Computed values

* low-density a-InGaZnO4 (ρ = 5.53 g/cm³), O atom (bonded to 2 Ga and 1 Zn; 2.00 Å from the defect) at interstitial H (charge +1; as a hydroxyl; nearest metals Zn at 2.3 Å, Zn at 2.4 Å, In at 2.5 Å, Ga at 2.7 Å and Ga at 3.4 Å): HSE06 on r2SCAN geometries (remark: such values missed their lab check; a learned potential made the glass) ¹⁷O quadrupole coupling constant (C_Q) 4.15 MHz
* amorphous In-Ga-Zn oxide (In:Ga:Zn = 4:1:1), O atom (bonded to 4 In; 2.49 Å from the defect) at an O vacancy (charge 0; the missing O was bonded to 4 In; nearest metals In at 1.7 Å, In at 1.9 Å, In at 2.4 Å, In at 2.7 Å and In at 3.5 Å): LAK on r2SCAN geometries (remark: such values missed their lab check; a learned potential made the glass) ¹⁷O quadrupole coupling constant (C_Q) -1.10 MHz